Calculated properties

DD-RSH-CAM run on 1T-hafnium disulphide, Sn_Hf (remark: a charge may not be stable) finished: transition level above valence band (-1/-2) = 1.97 eV, transition level below conduction band (-1/-2) = 0.07 eV
r²SCAN+rVV10 with HSE06 band edges run on γ-indium monoselenide (#160), As_Se, 3a site, CN = 3 (In), d_avg = 2.65 Å (remark: may be too deep; only probably shallow; this method missed its lab check) finished: transition level above valence band (0/-1) = 0.04 eV, transition level below conduction band (0/-1) = 1.11 eV
HSE run on substitutional defect Sb_Ga in an unsupported GaSe sheet one monolayer thick (remark: such values missed their lab check) finished: transition level above valence band (0/-1) = 2.34 eV, transition level below conduction band (0/-1) = 0.51 eV, transition level relative to the vacuum level (0/-1) = -3.97 eV, transition level above valence band (-1/-2) = 3.01 eV, transition level below conduction band (-1/-2) = -0.16 eV, transition level relative to the vacuum level (-1/-2) = -3.30 eV
HSE06 on r²SCAN geometries run on added Ru atom in a-HfSiO₄, mean of per-cell minimum-energy sites (remark: not checked against measurements; a learned potential made the glass) finished: transition level above valence band (+4/+3) = 0.89 eV, transition level above valence band (+3/+2) = 2.04 eV, transition level above valence band (+2/+1) = 3.31 eV, transition level above valence band (+1/0) = 3.75 eV, transition level above valence band (0/-1) = 4.22 eV
HISS run on monoclinic HfO2 (P21/c), Br on O's site, on the O site with 3 Hf neighbours at a mean 2.08 Å, net spin 0 μB at charge +1 and 1 μB at charge 0 (remark: this method missed its lab check) finished: transition level above valence band (+1/0) = 5.97 eV, transition level below conduction band (+1/0) = 0.60 eV
r²SCAN+rVV10 + SOC run on an adatom of C on free-standing monolayer 2H-WSe2 (remark: the same atoms are lower as another defect; such values missed their lab check) finished: transition level above valence band (0/-1) = 1.53 eV, transition level below conduction band (0/-1) = -0.11 eV, transition level relative to the vacuum level (0/-1) = -3.56 eV
HSE run on diamond cubic Si (Fd-3m), S on Si's site next to interstitial Cl, net spin 0 μB at charge +1 and 1 μB at charge 0 (remark: it has rearranged away from the named sites) finished: transition level above valence band (+1/0) = 0.98 eV, transition level below conduction band (+1/0) = 0.16 eV
r²SCAN run on alpha-quartz silicon dioxide, Ga_Si, net spin moment: 1 μB for charge 0, 0 μB for charge -1 (remark: this method missed its lab check) finished: transition level above valence band (0/-1) = 0.81 eV, transition level below conduction band (0/-1) = 5.80 eV
DD-RSH-CAM run on α-aluminium oxide, Fᵢ (remark: a lower state may be missing; the host's gap may be too wide; this method missed its lab check) finished: transition level above valence band (+2/+1) = 2.31 eV, transition level below conduction band (+2/+1) = 7.67 eV, transition level above valence band (+1/-1) = 4.07 eV, transition level below conduction band (+1/-1) = 5.91 eV
rev-vdW-DF2 run on adatom of Mo on free-standing monolayer MoS2 (2H) under 2% biaxial compression (remark: the same atoms are lower as another defect; such values missed their lab check) finished: transition level above valence band (+1/0) = 1.04 eV, transition level below conduction band (+1/0) = 0.77 eV, transition level relative to the vacuum level (+1/0) = -5.03 eV, transition level above valence band (0/-1) = 1.40 eV, transition level below conduction band (0/-1) = 0.41 eV, transition level relative to the vacuum level (0/-1) = -4.67 eV
r²SCAN+rVV10 run on Cl_N in freestanding 1L ZrNCl (β phase) (remark: depends on the cell's size; a carrier spreads over the cell; such values missed their lab check) finished: transition level above valence band (+2/+1) = 1.28 eV, transition level below conduction band (+2/+1) = 0.91 eV, transition level relative to the vacuum level (+2/+1) = -5.67 eV
r²SCAN+rVV10 + SOC run on vacancy on an inner site of S in free-standing monolayer TiS3 (remark: a shallow level, mostly set by the cell's size; depends on the cell's size; the same atoms are lower as another defect; such values missed their lab check) finished: transition level above valence band (+1/0) = 0.25 eV, transition level below conduction band (+1/0) = 0.27 eV, transition level relative to the vacuum level (+1/0) = -5.34 eV
r²SCAN run on GaN (gallium(III) nitride), Li_Ga-Fᵢ complex, lowest-energy configuration for each charge state (remark: the pair may not be bound; not checked against measurements) finished: transition level above valence band (-2/-3) = 1.86 eV, pressure coefficient of the transition level's height above the valence band (-2/-3) = 9 meV/GPa, pressure coefficient of the transition level's depth below the conduction band (-2/-3) = 27 meV/GPa
HSE run on substitutional N at the O site in low-density amorphous InGaZnO₄ (ρ = 5.53 g/cm³), oxygen position formerly bound to one gallium (1.88 Å) and three zinc atoms (1.96, 2.03, 2.12 Å) (remark: a learned potential made the glass; not checked against measurements, and a related check on crystals missed; one site in one model; includes a lasting rearrangement of the glass) finished: transition level above valence band (+1/-1) = 1.64 eV
DD-RSH-CAM run on GaAs (gallium(III) arsenide), Pᵢ (remark: a lower state may be missing; spin-orbit coupling matters here, and is left out; a charge may not be stable; this method missed its lab check) finished: transition level above valence band (+1/0) = 0.94 eV, transition level below conduction band (+1/0) = 0.63 eV, transition level above valence band (0/-1) = 0.98 eV, transition level below conduction band (0/-1) = 0.59 eV
HSE run on InP (indium(III) phosphide), P_In, lowest-energy configuration for each charge state finished: transition level above valence band (+1/0) = 1.07 eV, pressure coefficient of the transition level's height above the valence band (+1/0) = -11 meV/GPa, pressure coefficient of the transition level's depth below the conduction band (+1/0) = 100 meV/GPa
HSE run on WO₃ (tungstic oxide) (#14), Mo_W (remark: less sure for a partly filled d or f shell; the carriers may be the host's own; a charge may not be stable; the host's gap is unsure) finished: transition level above valence band (+2/0) = 0.73 eV, transition level below conduction band (+2/0) = 2.39 eV
r²SCAN run on zinc-blende SiGe, V_Si, ordered-alloy cell, N↑ − N↓ equivalent to 1 μB with defect charge +1 and 0 μB with defect charge 0 (remark: the spin is unsure; this method missed its lab check) finished: transition level above valence band (+1/0) = 0.02 eV, transition level below conduction band (+1/0) = 0.75 eV
r²SCAN+rVV10 run on single Li atom adsorbed on a suspended 2H-MoTe₂ monolayer (remark: the carrier is lower when delocalised; such values missed their lab check) finished: transition level above valence band (0/-1) = 1.51 eV, transition level below conduction band (0/-1) = -0.34 eV, transition level relative to the vacuum level (0/-1) = -3.56 eV
HSEsol run on hafnon (hafnium orthosilicate), Y_Hf, lowest-energy configuration for each charge state (remark: not checked against measurements) finished: transition level above valence band (0/-1) = 0.27 eV, pressure coefficient of the transition level's height above the valence band (0/-1) = -4 meV/GPa, pressure coefficient of the transition level's depth below the conduction band (0/-1) = 27 meV/GPa
HSE run on an adatom of Ti on the Se face on free-standing monolayer WSSe (Janus 2H) (remark: the same atoms are lower as another defect; such values missed their lab check) finished: transition level above valence band (+1/0) = 1.32 eV, transition level below conduction band (+1/0) = 0.92 eV, transition level relative to the vacuum level (+1/0) = -4.49 eV, transition level above valence band (0/-1) = 2.55 eV, transition level below conduction band (0/-1) = -0.31 eV, transition level relative to the vacuum level (0/-1) = -3.27 eV
G0W0 from r²SCAN + r²SCAN relaxation energies run on β-silicon carbide, Cd_Si (remark: not converged with the cell's size; not checked against measurements) finished: transition level above valence band (-1/-2) = 1.65 eV
HSE run on 2H-MoSe2 (P63/mmc), Zn on Mo's site finished: transition level above valence band (0/-1) = 0.11 eV, transition level below conduction band (0/-1) = 1.30 eV, transition level above valence band (-1/-2) = 1.11 eV, transition level below conduction band (-1/-2) = 0.31 eV
PBEsol on r²SCAN geometries run on added Mg atom in a-LaAlO₃, mean of per-cell minimum-energy sites (remark: not checked against measurements; a learned potential made the glass; charge or spin leaves the guest in some cells; a charge between them is left out, as it didn't stay on the guest) finished: transition level above valence band (+2/0) = 3.46 eV
r²SCAN run on N on O's site in amorphous In-Ga-Zn oxide (In:Ga:Zn = 2:1:1), at an O site originally bonded to Ga at 1.84 Å, Zn at 1.86 Å, In at 2.14 Å (remark: a learned potential made the glass; not checked against measurements, and a related check on crystals missed; one site in one model; includes a lasting rearrangement of the glass) finished: transition level above valence band (+1/-1) = 0.86 eV
HSE run on CaF2 (Fm-3m), Zn on Ca's site (remark: the host's gap may be too narrow) finished: transition level above valence band (0/-2) = 7.64 eV, transition level below conduction band (0/-2) = 1.81 eV
HSE run on As1 In4 P3 (#215), Ruᵢ, ordered alloy (remark: a lower state may be missing; less sure for a partly filled d or f shell; a charge may not be stable; this method missed its lab check) finished: transition level above valence band (+2/+1) = 0.23 eV, transition level below conduction band (+2/+1) = 0.91 eV
DD-r²SCAN run on zinc-blende ZnS (F-43m), vacancy of S, in its lowest form at each charge (remark: not checked against measurements) finished: transition level above valence band (+2/0) = 1.93 eV, pressure coefficient of the transition level's height above the valence band (+2/0) = -125 meV/GPa, pressure coefficient of the transition level's depth below the conduction band (+2/0) = 186 meV/GPa
DD-RSH-CAM run on Al3 N4 Y1 (#8), Cu_Al, ordered compound, not a random alloy, Wyckoff site 2a, 4 × N at d_avg = 1.96 Å (remark: less sure for a partly filled d or f shell; this method missed its lab check) finished: transition level above valence band (+3/-1) = 1.13 eV, transition level below conduction band (+3/-1) = 3.14 eV, transition level above valence band (-1/-2) = 3.41 eV, transition level below conduction band (-1/-2) = 0.86 eV
r²SCAN+rVV10 run on substitutional defect Sn_Bi in an unsupported BiOCl sheet one monolayer thick (remark: such values missed their lab check) finished: transition level above valence band (+1/-1) = 1.75 eV, transition level below conduction band (+1/-1) = 1.45 eV, transition level relative to the vacuum level (+1/-1) = -5.96 eV
DD-RSH-CAM run on MgO (Fm-3m), Bi on Mg's site (remark: spin-orbit coupling matters here, and is left out; a charge may not be stable; the host's gap may be too wide) finished: transition level above valence band (0/-1) = 7.55 eV, transition level below conduction band (0/-1) = 0.97 eV
r²SCAN with HSE06 band edges run on CuAu-I GaAlAs₂, Ru_Ga, ordered alloy (remark: less sure for a partly filled d or f shell; a charge may not be stable) finished: transition level above valence band (-1/-2) = 1.73 eV, transition level below conduction band (-1/-2) = 0.11 eV